First-principles data

According to PBEsol on HSE06 geometries, B on Ga's site next to Zn on Ga's site in wurtzite GaN (P63mc) (charge 0, spin 1/2, about C1 symmetry, nucleus: Ga with 4 N at 1.92 to 1.94 Å, 1.93 Å from the atom with the most spin) has a nuclear quadrupole coupling constant (NQCC) of gallium-69 of 9.22 MHz and a site spin magnetisation (Voronoi-cell integration) of -0.001 electrons.